DFT results

* SnBiSe3 in R-3, rhombohedral, ε_biax = -0.8% in the (0001) plane: r2SCAN+D3(BJ) V/N 29 Å^3/atom
* Mo4Cr3WMn4Mg4 in P-43m, cubic: GGA-PBEsol (remark: doubtful) V/N 14 Å^3/atom
* Ir2Ga5 in C2/c, monoclinic, uniaxially strained by -3% along [010]: r²SCAN DOS near EF (about ±0.4 eV) 0.168 states/eV per atom, E_strained − E_unstrained 8.773 meV/atom, applied uniaxial stress (σ > 0 for tension) -5.826 GPa
* TaSe5 in Cmcm, at 4.5 GPa: r2SCAN+D3(BJ) lattice parameter a 3.445 angstrom, b 12.39 angstrom, c-axis lattice parameter 12.02 angstrom, mass density 7.450 g/cm^3, mean nearest-neighbour (NN) spacing 2.569 angstrom, smallest first-neighbour distance of selenium 2.499 angstrom
* TiWIr6 in P-6m2: r²SCAN calculated E_gap 0.0 eV
* ordered LiAlSe0.5S1.5 in P1, triclinic, P1 ordered phase, 58% dissimilar pairs: r²SCAN conduction-band effective mass 0.33 m0
* ordered Hf0.5Zr0.5Fe2 in P-3m1, trigonal: HSE ΔEf -0.2 eV per atom
* Fe3PbTe2 in P63/mmc, hexagonal: PBEsol+DMFT largest persistent d-electron local moment in the paramagnet 2.503 μ_B, max. d-shell μ_inst 2.720 μ_B
* Au2ClF3 in C2: rVV10 bulk modulus 37 GPa
* LiCu2F4 in Fd-3m, on the lattice of LiAg2F4: r²SCAN mean nearest-neighbour (NN) spacing 2.162 angstrom, mean distance between the copper site and the 6 closest atoms 2.186 angstrom
* MnTiVO4 in Cm, monoclinic, ε_biax = -0.8% in the (010) plane: GGA-PBEsol magnetization M 0.4 Bohr magnetons per atom
* NaMnPO5 in P-1, triclinic, shear strain of +4.5% between the [001] and [010] directions: GGA-PBEsol magnetization M 0.0 Bohr magnetons per atom
* 4H-SiC: HSE lattice parameter a 3.071 angstrom, c-axis lattice parameter 10.05 angstrom, mass density 3.244 g/cm^3, mean nearest-neighbour (NN) spacing 1.880 angstrom, smallest first-neighbour distance of carbon 1.879 angstrom, maximum first-shell bond length around carbon 1.890 angstrom [experiment: a = 3.081, c = 10.085 Å (4H), density = 3.22 g/cm³ (4H, 298 K, from lattice parameters)]
* TaMoNiAl9 in R3, rhombohedral, at 5 GPa: r²SCAN lattice parameter a 4.811 angstrom, c-axis lattice parameter 26.04 angstrom, mass density 5.521 g/cm^3, mean nearest-neighbour (NN) spacing 2.644 angstrom, smallest first-neighbour distance of tantalum 2.700 angstrom, maximum first-shell bond length around tantalum 2.779 angstrom
* La2PdAs2 in P63/mmc, +1% biaxial strain in the (0001) plane: GGA-PBEsol DOS near EF (about ±0.2 eV) 0.201 states/eV per atom, E_strained − E_unstrained 2.576 meV/atom, mean biaxial stress (tension positive) 1.698 GPa
* FeCo5Ge2 in I4/mmm, tetragonal: GGA-PBEsol V/N 11 Å^3/atom
* Zr2CoSi2 in C2/m, +1.5% uniaxial strain along [001]: OFR2 DOS near EF (about ±0.2 eV) 0.714 states/eV per atom
* AlAg3 in Pm-3m, cubic: r²SCAN C44 56.21 GPa, Poisson's ratio (Hill) 0.374
* ordered Ge0.25Si0.75O2 in P2/m, monoclinic: GLLB-SC hole effective mass (harmonic mean over directions) 1.545 m0
* Pb3Ge5Se2Te6 in Cm, monoclinic, +1% [100] uniaxial strain, lateral dimensions fixed: GGA-PBEsol (remark: doubtful: the gap is so narrow that the bands may be inverted) conduction-band effective mass 0.22 m0
* NpBr3 in P63/m, hexagonal, ε_biax = +0.8% in the (0001) plane: GGA-PBEsol magnetization M 1.0 Bohr magnetons per atom
* Pd6AlSb in Cmmm, orthorhombic: GGA-PBEsol (remark: doubtful: it relaxed to a cell whose proportions differ from the given one's by over 8%) V/N 15 Å^3/atom
* Mn3PtPdNi7 in Fmmm: GGA-PBEsol mass density 10.45 g/cm^3, mean nearest-neighbour (NN) spacing 2.509 angstrom, lattice parameter a 7.190 angstrom, b 7.196 angstrom, c-axis lattice parameter 21.56 angstrom, mean distance between the manganese site and the 12 closest atoms 2.543 angstrom
* FeNi4Zn2Sn in P4/mmm, tetragonal: DFT-LDA (remark: not the ground state) minimum optical phonon frequency ω_min at the Γ point (imaginary modes negative) 102.8 cm^-1
* Al4As3Sb in R3m, -2% uniaxial strain along [0001]: N12 hole effective mass (harmonic mean over directions) 0.262 m0, E_strained − E_unstrained 3.721 meV/atom, applied uniaxial stress (σ > 0 for tension) -2.446 GPa
* Tm3PbSi in Pm-3m, cubic: PET-OMat-S (machine-learned potential) ΔEf -0.3 eV per atom
* TaMoSi in Pnma, orthorhombic: PET-OMat-S (machine-learned potential) ΔEf -0.5 eV per atom
* Bi3SbO2S4 in Cm, monoclinic: r²SCAN (remark: doubtful) conduction-band effective mass 0.50 m0
* MgAg3 in Pmmn: TM (remark: doubtful: it includes the strain energy of another functional's geometry) ΔEf -0.1 eV per atom
* scheelite-type LuVO4 in I41/a, tetragonal, ε_biax = +0.8% in the (001) plane: r²SCAN conduction-band effective mass 2.27 m0
* CeIrAl4Si2 in P4/mmm, tetragonal: PET-OMat-S (machine-learned potential) V/N 18 Å^3/atom
* ordered In2Al0.5Ga2.5As4Bi in C2, monoclinic, shear strain of +2.25% between the [010] and [100] directions: GGA-PBEsol E_strained − E_unstrained 1.552 meV/atom, shear stress 0.834 GPa